SnIrZr (P6̄2c, no. 190), crystal structure from r2SCAN; r²SCAN + SOC + Boltzmann transport with a constant mean free path (remark: not checked against measurements); three-axis average of the transverse orbital MR at a field-mean free path product of 100 T nm 1.7 %; three-axis average of the transverse orbital MR at a field-mean free path product of 1000 T nm 73 %; longitudinal orbital magnetoresistance Δρ/ρ at Bℓ = 100 T nm, averaged over three axes 0.57 %; longitudinal orbital magnetoresistance Δρ/ρ at Bℓ = 1000 T nm, averaged over three axes 16 %